{"compound": "SiGe (15.625% Ge)/SiGe (18.75% Ge) grown on Si0.75Ge0.25(001)", "method": "HSE06 + spin-orbit coupling", "conduction band offset of Si0.8125Ge0.1875 with respect to Si0.84375Ge0.15625 [eV]": 0.0176, "valence band offset of Si0.84375Ge0.15625 with respect to Si0.8125Ge0.1875 [eV]": -0.0199, "calculated E_g(Si0.84375Ge0.15625) [eV]": 1.01, "calculated E_g(Si0.8125Ge0.1875) [eV]": 1.01}
{"compound": "β-(Al0.125Ga0.875)2O3/β-(Al0.75Ga0.25)2O3 grown on β-AlGaO3(001)", "method": "a dielectric-dependent hybrid + spin-orbit coupling", "conduction band offset of β-(Al0.75Ga0.25)2O3 with respect to β-(Al0.125Ga0.875)2O3 [eV]": 1.19, "calculated E_g(β-(Al0.125Ga0.875)2O3) [eV]": 5.45, "calculated E_g(β-(Al0.75Ga0.25)2O3) [eV]": 6.91}